Computed values

## Si0.5Ge0.5(001)-(2×1) with H background coverage around the reaction site, fully strained to Si (−2.0%), reaction SiHCl3(g) → SiHCl2* + Cl* (dissociative adsorption) at the two atoms of one dimer (bare Ge and bare Ge), surface cell area 2.36 nm²
r2SCAN+rVV10 results
remark: one random arrangement of the alloy
new Si-Ge bond length in the product: 2.37 angstrom
new Cl-Ge bond length in the product: 2.19 angstrom

## adsorbate-free Ge(001)-(2×1), reaction SiH3Cl(g) → SiH2Cl* + H* (dissociative adsorption) at neighbouring atoms of two dimers in one row (bare Ge and bare Ge), surface cell area 2.56 nm²
r2SCAN+rVV10 results
new Si-Ge bond length in the product: 2.37 angstrom
new H-Ge bond length in the product: 1.54 angstrom